{"formula": "OH-terminated amorphous SiO2 (4.1 OH nm⁻²)", "case": "H2 adsorbed on a full inhibitor layer of (dimethylamino)trimethylsilane (bound by SiMe3(NMe2) + H* → SiC3H9* + C2H7N; 2.8 per nm²), in-plane cell area 1.45 nm², pressure of the gas 10 Pa", "xc": "transition-state theory on ωB97M-V//r2SCAN+rVV10", "remark": "r2SCAN+rVV10 missed its lab check on layers' densities and losses; one patch of a glass that a learned potential made; the slab has a lower form", "log10 of the equilibrium fractional coverage by the intact molecule, ignoring reactions (250 °C)": -6.4}